Crystal	System	Functional	Remark	Reorganisation energy λ for q = +1, starting at the q = 0 equilibrium geometry [eV]	Electron–phonon coupling strength (Huang–Rhys factor) in charge state +1, from the geometry of charge state 0	Accepting-mode phonon energy ħΩ for charge state +1, along the +1/0 configuration coordinate [meV]	Reorganisation energy λ for q = 0, starting at the q = +1 equilibrium geometry [eV]	Electron–phonon coupling strength (Huang–Rhys factor) in charge state 0, from the geometry of charge state +1	Accepting-mode phonon energy ħΩ for charge state 0, along the +1/0 configuration coordinate [meV]
baddeleyite-type HfO$_2$	vanadium substituting for Hf, net spin 0 μB at charge +1 and 1 μB at charge 0	DD-r2SCAN	such values missed their lab check	1.04	30	29	1.27	39	28